Calculated properties

formula; symmetry; case; theory; remark; result
In6Al6SbAs11; P2221; -; HSE06; -; calculated smallest direct band-gap energy Eg,dir 1.13 eV
intermetallic W8Fe2Al; Cmmm; -; r2SCAN; the magnetic order is undecided; "highest magnetic moment on any atom 2.93 μB; saturation magnetization 0.00 T; absolute spin polarisation at the Fermi level 0.00 %; ferromagnetic stabilization energy relative to the lowest competing magnetic order -1 meV per magnetic atom"
Cd10Ga3O16 (cadmium gallium oxide); R-3m; -; r2SCAN; -; incompressibility 142 GPa
ScF2 (scandium fluoride); P21/c; -; HSE06; -; calculated smallest direct band-gap energy Eg,dir 1.61 eV
MgGa2SeS3; Pnma; P on S's site; r²SCAN, against HSE06's band edges; -; "donor ionization energy ΔED from the conduction band edge 1.68 eV; dopant acceptor level above the VBM 1.13 eV; deepest defect energy level (above the VBM or below the CBM, whichever is closer) 1.13 eV"
BaIr2P2 (barium iridium phosphide); P3221; -; r2SCAN; -; "shear modulus 58 GPa; Young's modulus 151 GPa"
NaZr2Nb2Ge2O; P4/nmm; (001)-oriented surface; r2SCAN; -; surface energy γ 0.5 J m⁻²
Lu2Ge2O7; C2/m; -; HSE06; -; "calculated smallest direct band-gap energy Eg,dir 5.75 eV; calculated SOC-corrected band gap 5.74 eV"
Sc4Hf3O12 (scandium hafnium oxide); P-1; -; r2SCAN; -; incompressibility 196 GPa
Ni2Pd3Be3; P4/mmm; -; r2SCAN; -; formation enthalpy -0.4 eV per atom
Co3IrB4; Pm; -; r2SCAN; the magnetic order is undecided; "highest magnetic moment on any atom 0.53 μB; saturation magnetization 0.00 T; absolute spin polarisation at the Fermi level 0.00 %; ferromagnetic stabilization energy relative to the lowest competing magnetic order -5 meV per magnetic atom"
intermetallic Ta5Zn; P4/mmm; -; r2SCAN; -; "shear modulus 55 GPa; Young's modulus 151 GPa"